{"formula": "Mg2LaPd", "sg": "Cmcm", "xc": "r2SCAN meta-GGA", "D(E) averaged from about 0.2 eV below to about 0.2 eV above EF [states/eV per atom]": 0.543}
{"formula": "Zr5Si3N", "sg": "P63/mcm", "case": "Mo substituting for Zr (8-fold site), 1 in 20", "xc": "r2SCAN meta-GGA", "D(E) averaged from about 0.4 eV below to about 0.4 eV above EF [states/eV per atom]": 0.373}
{"formula": "Nb4NiAs", "sg": "P4/mcc, #124", "xc": "r2SCAN meta-GGA", "formation energy per atom [eV per atom]": -0.34}
{"formula": "Zn2Si3O8", "sg": "C2/m, #12", "case": "nitrogen-on-oxygen substitution (N_O) (site 1 of 4), 1 in 24", "xc": "r2SCAN meta-GGA", "length of lattice vector a [Å]": 11.42, "b-axis lattice constant [Å]": 2.765, "c-axis length [Å]": 9.570, "mean distance between the dopant and its 3 nearest neighbours [Å]": 1.854, "relative variation of the volume per atom [%]": 0.424}
{"formula": "beta′-Mg9Si5", "case": "cadmium-on-magnesium substitution (Cd_Mg) (4-fold site), 1 in 18", "xc": "GGA-PBEsol", "D(E) averaged from about 0.4 eV below to about 0.4 eV above EF [states/eV per atom]": 0.130}
{"formula": "Sc3Ga4Ge2", "sg": "P-62m, #189", "xc": "GGA-PBEsol", "bulk modulus [GPa]": 88}
{"formula": "Rb4AuICl2", "sg": "P2/m, #10", "case": "neutral iodine monovacancy (V_I), 32-atom cell, from the pure elements", "xc": "r2SCAN+D3(BJ)-ATM", "remark": "doubtful: it includes the strain energy of another functional's geometry", "formation energy E_f [eV]": 4.05}
{"formula": "TaAu5 (010) surface", "sg": "Amm2, #38", "case": "4.2 Å film", "xc": "HSEsol", "remark": "doubtful: it includes the strain energy of another functional's geometry", "E_surf [J/m^2]": 1.46}
{"formula": "β-MgMoO4", "sg": "C2/m, #12", "case": "gallium-on-magnesium substitution (Ga_Mg) (site 1 of 2), 1 in 8", "xc": "optB86b-vdW", "total spin magnetic moment of the cell [Bohr magnetons]": 0.988, "maximum spin magnetic moment on a single atom [Bohr magnetons]": 0.144}
{"formula": "α-Mg2C3 (100) surface", "case": "13.2 Å film", "xc": "r2SCAN meta-GGA", "ionization potential (IP) [eV]": 4.87}
{"formula": "Mo3VTe8", "sg": "P-6m2, #187", "case": "antimony-on-tellurium substitution (Sb_Te) (site 3 of 4), 1 in 24", "xc": "rVV10", "remark": "doubtful: the moment doesn't fit the electron count, so bands are partly filled on this k-mesh", "total spin magnetic moment of the cell [Bohr magnetons]": 2.759, "maximum spin magnetic moment on a single atom [Bohr magnetons]": 1.011}
{"formula": "Zr2Ti2CrN5 (110) surface", "sg": "I4/mmm, #139", "case": "4.4 Å film", "xc": "r2SCAN+rVV10", "spin polarization near EF [%]": -3.42, "maximum spin magnetic moment on a single atom [Bohr magnetons]": 3.001}
{"formula": "MgZn2S2Te", "sg": "Imm2, #44", "xc": "TASK", "conduction-band effective mass [mₑ]": 0.26}
{"formula": "Ge2Si3 (001) surface", "sg": "C2/c, #15", "case": "12.4 Å film, hydrogen-capped", "xc": "r2SCAN meta-GGA", "ionization potential (IP) [eV]": 4.82}
{"formula": "HgZn2S3 (100) surface", "sg": "Imm2, #44", "case": "3.9 Å film", "xc": "HSE06 hybrid DFT", "E_surf [J/m^2]": 0.26}
{"formula": "K3ReC4N4O2", "sg": "P-1, #2", "case": "neutral nitrogen on the carbon site (N_C) (site 1 of 2), 28-atom cell", "xc": "vdW-DF2", "computed maximum gap around the Fermi energy [eV]": 1.791, "computed electronic gap between occupied and empty levels [eV]": 0.402}
{"formula": "Zr3RhNiAuZn3", "sg": "P3, #143", "case": "neutral gold on the zinc site (Au_Zn), 27-atom cell", "xc": "r2SCAN meta-GGA", "mean radial shift ⟨Δr⟩ of the defect's first neighbours (negative if inward) [Å]": 0.041, "maximum atomic displacement in the host lattice [Å]": 0.141}
{"formula": "Sr2Sc2O5", "sg": "C2/m", "case": "neutral O interstitial, 36-atom cell, from the pure elements", "xc": "HSE06 hybrid DFT", "formation energy E_f [eV]": -0.12}
{"formula": "Mg2Cd3HgS6", "sg": "Cm", "case": "Bi substituting for S (next to 3 Cd and 1 Mg), 1 in 18", "xc": "r2SCAN meta-GGA", "total spin magnetic moment of the cell [Bohr magnetons]": 1, "maximum spin magnetic moment on a single atom [Bohr magnetons]": 0.301}
{"formula": "InGa2P3", "sg": "P2, #3", "xc": "HSE06 hybrid DFT", "computed maximum gap around the Fermi energy [eV]": 2.025, "computed electronic gap between occupied and empty levels [eV]": 2.025}
{"formula": "Sc4PdGa3", "sg": "Pmm2", "case": "neutral Pd vacancy, 32-atom cell, from the pure elements", "xc": "r2SCAN meta-GGA", "formation energy E_f [eV]": 2.59}
{"formula": "Sb2Ge2O7", "sg": "C2/m, #12", "xc": "M06", "computed energy gap [eV]": 3.46}
{"formula": "Ti2Zr2MoC5", "sg": "R3m", "case": "Hf substituting for Zr (site 1 of 2), 1 in 8", "xc": "GGA-PBEsol", "D(E) averaged from about 0.4 eV below to about 0.4 eV above EF [states/eV per atom]": 0.270}
{"formula": "chalcopyrite-type CuPN2", "case": "indium-on-copper substitution (In_Cu), 1 in 8", "xc": "PET-OMAD-S (machine-learned potential)", "ΔE_sub [eV]": 2.19}